DFT results

crystal & symmetry & functional & mean Y Bader volume [Å^3] & mean Mg Bader volume [Å^3] & mean C Bader volume [Å^3] \\
\hline
Y9Mg3C2 & P-3m1 & DFT (r2SCAN) & 22.8 & 40.8 & 21.2 \\